Computed values

Task: estimate the DFT-PBEsol result for Zn2Lu2AsSbO2 (P4mm) (remark: doubtful).
Answer: mean electron effective mass 0.18 electron masses

Task: estimate the DFT-HSE06 result for GaHg2AgSe2S2 (Cm).
Answer: calculated band gap 0.68 eV

Task: estimate the DFT-r2SCAN result for AgScTe2 (P-421m).
Answer: density 6.284 g/cm³, mean distance to the nearest neighbour 2.847 Å, lattice constant a 6.931 Å, lattice constant c 4.489 Å and mean distance from the Te site to its 5 nearest neighbours 2.913 Å

Q: What does HSEsol give for Sc2GeSe (C2/m)?
A: The calculated band gap is 0.00 eV.

Task: estimate the DFT-PBEsol result for NaMgAs (P-6m2).
Answer: density of states within about 0.2 eV of the Fermi level 0.062 states/eV per atom

Task: estimate the Stillinger-Weber (force field) result for ordered ZnTe0.25Se0.75 (P-43m).
Answer: bulk modulus 72 GPa

Task: estimate the DFT-HSE06 result for Pb2Ru (I4/mcm) (under an applied pressure of 1.5 GPa).
Answer: calculated band gap 0.00 eV

Q: What does HSE06+D3(BJ) give for N2S3O2 (C2/c) (under an applied pressure of 8 GPa) (remark: without LO-TO splitting)?
A: The highest zone-center phonon frequency is 1267 cm⁻¹.

Task: estimate the r2SCAN+D3(BJ)-ATM result for Na6OTe2 (Fm-3m).
Answer: calculated band gap 1.28 eV

Q: What does SevenNet-l3i5 (machine-learned potential) give for InCu2Rh (P4/mmm) (ε_[001] = +1.2%, uniaxial)?
A: The volume is 14.9 Å³ per atom.

Task: estimate the DFT-HSE06 result for ZnNbSc2 (P4/mmm) (remark: without LO-TO splitting).
Answer: highest zone-center phonon frequency 226 cm⁻¹

Q: What does DFT-HSE06 give for Cd2Zn4S2TeSe3 (C2)?
A: The calculated band gap is 1.92 eV.

Task: estimate the DFT-r2SCAN result for Rb2Au2Se3S (Amm2).
Answer: lowest optical phonon at the zone centre (negative if imaginary) 25.05 cm⁻¹

Q: What does r2SCAN+SOC give for Ga2Hf5C3 (R-3m)?
A: The density of states within about 0.2 eV of the Fermi level is 0.219 states/eV per atom.

Task: estimate the DFT-PBEsol result for SnCd2SiP4 (I-4) (+1.2% equibiaxial strain in (110)).
Answer: lowest optical phonon at the zone centre (negative if imaginary) 60.76 cm⁻¹

Q: What does DFT-PBEsol give for Zr2SiGeO8 (I-4m2) (remark: without LO-TO splitting)?
A: The highest zone-center phonon frequency is 957 cm⁻¹.

Task: estimate the DFT (LDA) result for RhCu2Al2 (Cm).
Answer: calculated band gap 0.00 eV

Task: estimate the DFT (LDA) result for VSi2 (Fddd).
Answer: density of states within about 0.2 eV of the Fermi level 0.486 states/eV per atom

Q: What does DFT-HSE06 give for SnMnLi2Se4 (I-4) (-1.5% equibiaxial strain in (001))?
A: The strain normal to the (001) plane is 1.801 %.

Q: What does DFT-HSE06 give for scheelite WSrO4 (I41/a)?
A: The calculated smallest direct gap is 5.483 eV.

Task: estimate the DFT-r2SCAN result for ordered LiTe0.75S0.25 (P1) (remark: doubtful).
Answer: mean electronic relative permittivity 9.369 and long-wavelength refractive index (mean over directions) 3.061

Q: What does rSCAN give for ordered Sc0.5Al0.5N (Pmmn) (ε_[100] = +1.5%, uniaxial)?
A: The energy relative to the unstrained cell is 3.225 meV/atom and the uniaxial stress, positive in tension is 7.023 GPa.

Q: What does DFT (LDA) give for Ga2Mg6N (Fm-3m)?
A: The density of states within about 0.2 eV of the Fermi level is 0.427 states/eV per atom.

Task: estimate the DFT (LDA) result for MoTi2Cd (P4/mmm).
Answer: density of states within about 0.2 eV of the Fermi level 0.892 states/eV per atom and mean Fermi velocity 3.170 10⁵ m/s